Simulation summary

Within r2SCAN on r2SCAN+rVV10 geometries, an O atom (bonded to Ru) of intact adsorbed RuO4 on HfO2(001) (monoclinic, clean surface) (areal coverage of 0.95 per square nanometer) (remark: the surface is metastable, as it has a lower form; a bond of the surface opens) is found to have a ground-state Bader charge of O of -0.51 e.
Within hybrid DFT (HSE06), a magnesium atom occupying an indium lattice site paired with a zinc atom occupying an indium lattice site in c-In2O3 (charge -1, spin 1/2, on the In site with 6 O at a mean 2.18 Å and the In site with 6 O at a mean 2.19 Å, about C1 symmetry, nucleus: O with 1 Zn at 2.10 Å, 1 Mg at 2.12 Å and 2 In at 2.14 to 2.20 Å, 2.87 Å from the atom with the most spin) (remark: this charge is never the stable one) is found to have a PAW-sphere p spin population of the atom of 0.035 electrons.
Within LAK on r2SCAN geometries, a Zn atom (bonded to 5 O; 3.90 Å from the defect) at an O vacancy holding one H (charge +1; as H on metal; the missing O was bonded to 1 In, 1 Ga and 2 Zn; nearest metals Zn at 1.9 Å, Zn at 2.0 Å, Ga at 2.4 Å, In at 2.4 Å and Zn at 2.9 Å) in a-InGaZnO (In:Ga:Zn = 1:3:6) (remark: such values missed their lab check; a learned potential made the glass) is found to have a C_Q(⁶⁷Zn) of 17.4 MHz.
A hafnium atom occupying an aluminum lattice site paired with a hafnium atom occupying an aluminum lattice site in AlN (aluminum nitride) (charge -1, spin 1/2, about Cs symmetry, nucleus: Al with 4 N at 1.86 to 1.90 Å, 3.14 Å from the atom with the most spin, mean of 2 alike) was studied in PBEsol on HSE06 geometries, where its ²⁷Al CQ equals 1.16 MHz and its Voronoi atomic spin population ρ equals 0.004 electrons.
a Mn adatom on Ir(100) was studied in r2SCAN+rVV10 (remark: this method missed its lab check on barriers), where its activation energy for adatom hopping along the easiest direction equals 0.760 eV.
Within RPBE on r2SCAN geometries, Co migration by the vacancy mechanism in AuAl2 [Fm-3m] (on Al's site, paired with a vacancy of Al) is found to have a magnetic moment of Co in the lowest-energy state of 0.82 μB.
Sb randomly substituted for Si in CoSi2 (cobalt silicide) [Fm-3m] (4% of Si sites, equivalent to 2.9 per 100 total lattice sites) was studied in r2SCAN on PBEsol geometries, where its approximate relative contribution of cobalt to the PDOS at EF equals 78 %, its approximate relative contribution of silicon to the PDOS at EF equals 21 % and its approximate relative contribution of antimony to the PDOS at EF equals 1 %.
Within DFT (r2SCAN), an O atom (bonded to 2 In and 2 Ga; 2.79 Å from the defect) at interstitial H (charge +1; as a hydroxyl; nearest metals Ga at 2.4 Å, In at 2.6 Å, Ga at 2.7 Å, Ga at 2.7 Å and In at 3.2 Å) in amorphous In-Ga-Zn oxide (In:Ga:Zn = 3:2:1) (remark: such values missed their lab check; a learned potential made the glass) is found to have a nuclear quadrupole coupling constant C_Q of ¹⁷O of 3.37 MHz and an electric field gradient asymmetry parameter of 0.32.